First-principles data

Si3N4 [P63/m], β-Si3N4-type structure, in compression along [2-1-10], other stresses relaxed by DFT (r2SCAN) (remark: on a k-mesh that may miss the band edges) -> calculated Eg under 0% compression 4.99 eV, calculated Eg under 0.8% compression 4.95 eV, calculated Eg under 2% compression 4.88 eV, calculated Eg under 4% compression 4.73 eV, calculated Eg under 6% compression 4.55 eV, calculated Eg under 8% compression 4.31 eV
wurtzite-structure AlN with 8.33% of its cation sites occupied by B, (0001) film at -2% biaxial strain, one quasi-random Al44B4N48 cell by DFT (PBEsol) (remark: not checked against measurements) -> c-axis longitudinal acoustic velocity with piezoelectric stiffening 11.34 km/s
a-InGaZnO4, H atom (of a hydroxyl; nearest O at 1.000 and 1.61 Å; its O has Ga at 1.96 Å (which has 5 O), Zn at 2.07 Å (5 O), In at 2.55 Å (5 O)) at interstitial H (charge -1; as a hydroxyl; nearest metals Ga at 2.6 Å, Zn at 2.6 Å, Zn at 2.8 Å, In at 2.9 Å and In at 3.1 Å) by LAK on r2SCAN geometries (remark: such values missed their lab check, which had only other elements; a learned potential made the glass; metals trap two of the electrons, and in HSE06 such forms are almost never as stable as charge +1) -> ²H quadrupole coupling constant C_Q 0.186 MHz, asymmetry ηQ of the quadrupole coupling tensor 0.02
amorphous In-Ga-Zn oxide (In:Ga:Zn = 5:1:6), O atom (bonded to 1 In and 3 Zn; to 2 In and 2 Zn without the defect; 3.14 Å from the defect) at an O vacancy holding one H (charge -1; as H on metal; the missing O was bonded to 2 In and 2 Zn; nearest metals In at 1.6 Å, In at 1.9 Å, In at 2.5 Å, Zn at 2.5 Å and Zn at 2.8 Å) by DFT (r2SCAN) (remark: not checked against measurements; a learned potential made the glass; it may ionize in a larger cell; metals trap two of the electrons, and in HSE06 such forms are almost never as stable as charge +1; includes a lasting rearrangement of the glass; without the cell's charged background, about 0.2 eV higher per unit of positive charge; with the core hole its sign may differ) -> initial-state chemical shift of the O 1s binding energy from its mean in the defect-free film -0.28 eV, initial-state O 1s core-level binding energy shift relative to the same atom in the defect-free structure -0.16 eV
non-crystalline In–Ga–Zn oxide with [In]:[Ga]:[Zn] = 1:1:2, Zn atom (bonded to 4 O; 2.74 Å from the defect) at interstitial H (charge -1; as H on metal; nearest metals Zn at 1.7 Å, Zn at 1.9 Å, In at 2.2 Å, Zn at 2.7 Å and Ga at 3.5 Å) by DFT (r2SCAN) (remark: not checked against measurements; a learned potential made the glass; usually not the lowest form at this charge; without the cell's charged background, about 0.2 eV higher per unit of positive charge; with the core hole its sign may differ) -> initial-state chemical shift of the Zn 1s binding energy from its mean in the defect-free film 0.29 eV, initial-state Zn 1s core-level binding energy shift relative to the same atom in the defect-free structure -0.06 eV
HfCl4 adsorption complex on hydroxylated m-HfO2(-111) (2.3 terminal OH/nm², 2.3 bridging OH/nm², 2.3 H2O/nm²), coverage 0.76 per nm², intact by ωB97M-V//r2SCAN+rVV10 (remark: not checked against measurements; a bond of the surface opens) -> binding energy to the surface (negative if bound) -3.05 eV
Nb [Im-3m, #229], Li(Nb) by RPBE + defect scattering theory -> residual resistivity increase per at.% of defects, dilute limit 3.82 μΩ cm per at.%
bare m-ZrO2(-111) surface, surface Zr atom (bonded to 8 O; 4.6 Å below the adsorbate-free surface's top heavy atom; one of 2 alike) beside reacted F2 (split into 2 × F (on Zr)), coverage 0.75 per nm² by HSE06 ΔSCF on r2SCAN+rVV10 geometries (remark: its lab check passed, but had no case like this; its calibration, in a metal, may not carry over; other products may be lower; less sure for a transition metal in a compound) -> Zr 3d5/2 XPS binding energy referred to the vacuum level of the surface before adsorption and calibrated to a single measured peak 186.67 eV
gaseous Cr(CO)4, name: tetracarbonylchromium by ωB97X-D3(BJ) -> Hirshfeld charge on Cr 0.39 e, algebraically smallest Hirshfeld charge of an individual carbon monoxide ligand -0.13 e, most positive Hirshfeld fragment charge of any coordinated CO -0.06 e
amorphous In-Ga-Zn oxide (In:Ga:Zn = 1:4:1), In atom (with a share of the trapped electrons; neighbours O at 2.09, 2.25, 2.34 and 2.45 Å; nearest metal Ga at 2.61 Å; 1.09 Å from the defect) at an O vacancy (charge 0; the missing O was bonded to 1 In and 2 Ga; nearest metals In at 1.1 Å, Ga at 1.5 Å, Ga at 3.2 Å, Ga at 3.3 Å and Ga at 3.4 Å) by LAK ΔSCF on r2SCAN geometries (remark: not checked against measurements; a learned potential made the glass; includes a lasting rearrangement of the glass) -> In 3d XPS binding energy shift vs. the mean over In atoms in the defect-free film 0.10 eV
the gas-phase dissociative ionization e⁻ + P2H4 → PH2⁺ + PH2 + 2 e⁻, parent molecule: diphosphane by r2SCAN-D4//ωB97X-D3(BJ) (remark: not checked against measurements) -> Eth (thermochemical, 0 K) 12.43 eV
layered hexagonal (held flat) GaN with Lu on 8.33% of the cation sites, clamped to the wurtzite phase's (0001) plane at -1% biaxial strain, one quasi-random Ga44Lu4N48 cell by DFT (r2SCAN) (remark: not checked against measurements) -> cell length a 3.196 Å, c-axis lattice constant 5.330 Å